Computed values

With r2SCAN+rVV10, we obtain for a surface O atom (bonded to 4 Hf; 3.1 Å below the surface's top heavy atom; one of 3 alike) of chlorinated monoclinic HfO2(-111), with 2.3 terminal Cl and 6.9 bridging Cl per nm² a min. O-Hf bond distance of 2.08 angstrom and a longest O–Hf bond length of 2.31 angstrom.